Calculations on monoclinic Ag3Cd2HgP3S12 (space group #5) with HSE yield a theoretical band gap of 2.80 eV. With r²SCAN, we obtain for a neutral P vacancy (site 1 of 5) in monoclinic B6P5As (space group #8) (periodic cell with 24 atoms) (remark: doubtful: the cell, or its vacuum, may be too small for this result) a mean outward shift of the defect site's first shell of neighbours of 0.591 Å and a largest shift of a host atom of 0.762 Å. With r²SCAN, we obtain for the rhombohedral ordered In0.6Al0.4P0.6Sb0.4(11-20) surface (space group #160) (slab thickness = 8.4 Å) an electron affinity of 3.93 eV. With r2SCAN+SOC, we obtain for Nb substituting for Ti in TiPtNiZn (space group I-4m2) (1 in 8) a density of states within about 0.4 eV of the Fermi level of 0.653 states/eV per atom. Calculations on the (11-20) surface of HNiOCl (space group P63mc) (5.0 Å film) with r²SCAN yield an electron affinity of 5.09 eV. With MACE-MPA-0 (machine-learned potential), we obtain for Bi8S9O3 (space group P1) a shear modulus (Hill average) of 5.44 GPa, a Young's modulus (Hill average) of 14.82 GPa, a highest zone-centre vibration of the computed cell of 467.1 cm⁻¹, a Poisson's ratio (Hill average) of 0.363, a longitudinal speed of sound in a polycrystal of 1.970 km/s and a transverse speed of sound in a polycrystal of 0.914 km/s. With GGA-PBEsol, we obtain for the tetragonal Li2SnF6(001) surface (space group #136) (slab thickness = 9.2 Å) an ionization energy of 8.70 eV. With WC, we obtain for a neutral Li interstitial in CuIn5Se8 (space group C2) (28-atom cell, from the pure elements) (remark: doubtful: it includes the strain energy of another functional's geometry) a formation energy of -0.64 eV. With GGA-PBEsol, we obtain for BaSr2Si3O9 (space group R3m) (remark: doubtful: two programs disagree under PBEsol) a hole mass (harmonic mean over directions) of 1.508 m_e. With r²SCAN, we obtain for the tetragonal Y3Cu(110) surface (space group #123) (slab thickness = 12.2 Å) a density of states within about 0.2 eV of the Fermi level of 1.526 states/eV per atom. Calculations on a neutral As vacancy (3-fold site) in hexagonal YHfCoAs2 (space group #186) (30-atom cell, μ_i = μ_i(pure element)) with vdW-DF2 yield a formation energy of 3.54 eV. With GGA-PBEsol, we obtain for the tetragonal CdSn2Te3(100) surface (space group #139) (slab thickness = 8.8 Å) a surface energy of 0.27 J/m². With r²SCAN, we obtain for a film with its surfaces parallel to the (110) planes of Pd4AuCu (≈12 Å thick, Au → Cd substitution at the outermost Au sites) a density of states within about 0.2 eV of the Fermi level of 1.094 states/eV per atom. Calculations on the orthorhombic MgSi2O5(001) surface (space group #63) (slab thickness = 4.8 Å) with SevenNet-l3i5+D3(BJ) (machine-learned potential) yield a surface energy of 1.10 J/m². With HSE, we obtain for the monoclinic AgSbS2(100) surface (space group #13) (slab thickness = 9.8 Å) an ionization energy of 5.70 eV. Calculations on the tetragonal ordered Hf2Sn0.5Ge0.5(101) surface (space group #124) (slab thickness = 8.4 Å) with DFT-LDA yield a work function of 3.61 eV. Calculations on Zn substituting for Nb in Cu3Nb2O8 (space group P-1) (1 in 4) with vdW-DF2 (remark: not the ground state) yield a theoretical gap between filled and empty levels of 0.065 eV. Calculations on triclinic Mg8C8GeN15 (space group #1) (intermediate pair) with TM (remark: doubtful: it includes the strain energy of another functional's geometry) yield an interaction energy of the pair (negative for attraction) of -2.441 eV. With PBEsol+SOC, we obtain for ThCr2Si2-type GdIr2Si2 (remark: not the ground state) a density of states within about 0.2 eV of the Fermi level of 0.370 states/eV per atom, a largest spin moment on one atom of 6.739 μB and a largest orbital moment on one atom, in size of 0.056 μB. With GGA-PBEsol, we obtain for monoclinic ordered LaZn0.5Cd0.5Si (space group #5) a volume of 23.0 Å³ per atom. With HSE, we obtain for the trigonal Ti2Ni3Cu(11-20) surface (space group #164) (slab thickness = 4.1 Å) a work function of 4.09 eV. With optB88-vdW, we obtain for monoclinic ordered Ba1.5Ca0.5ZnNSb (space group #6) a hole mass (harmonic mean over directions) of 0.209 m_e. With r²SCAN, we obtain for the monoclinic AgBO2(100) surface (space group #15) (slab thickness = 8.7 Å) a surface energy of 0.76 J/m². Calculations on the tetragonal ordered Hf0.5Zr0.5TaSi(100) surface (space group #107) (slab thickness = 9.5 Å) with GGA-PBEsol yield a density of states within about 0.2 eV of the Fermi level of 0.871 states/eV per atom. Calculations on the monoclinic BaSbAs(010) surface (space group #11) (slab thickness = 6.4 Å) with r²SCAN (remark: doubtful) yield a density of states within about 0.2 eV of the Fermi level of 0.637 states/eV per atom. With r2SCAN+SOC, we obtain for a Cd-on-Cu substitution in hexagonal YCu2Zn3 (space group #191) (1-in-12 replacement) (remark: doubtful: it includes the strain energy of another functional's geometry) a substitution energy of 0.50 eV. With GGA-PBEsol, we obtain for a neutral Ag vacancy in rhombohedral Ca2RuAgO6 (space group #146) (periodic cell with 40 atoms) a net spin moment of the cell of 3 μB and a largest spin moment on one atom of 0.506 μB. Calculations on the tetragonal GeSc2Te4(100) surface (space group #119) (slab thickness = 5.9 Å) with DFT-LDA (remark: doubtful: it includes the strain energy of another functional's geometry) yield a surface energy of 0.32 J/m². With optB88-vdW, we obtain for As substituting for Si in Co3Si (space group P63/mmc) (1 in 6) a density of states within about 0.4 eV of the Fermi level of 1.286 states/eV per atom. Calculations on tetragonal AgPd5InSb (space group #107) with optB86b-vdW (remark: doubtful: it includes the strain energy of another functional's geometry) yield an energy of mixing from Ag6InSb and Pd6InSb in the I4/mmm structure of -47.79 meV/atom. With PET-OMat-S (machine-learned potential), we obtain for Co3Ni3Cu10 (space group Cmmm) a volume of 11.4 Å³ per atom. With mBEEF, we obtain for an I-on-Te substitution (site 3 of 3) in monoclinic Au2GaTe3 (space group #9) (1-in-18 replacement) (remark: doubtful: it includes the strain energy of another functional's geometry) a substitution energy of 0.12 eV.